Calculated properties

## TlCsSiS₃ (P1̄)
r2SCAN+rVV10 results
formation energy: -1.03 eV/atom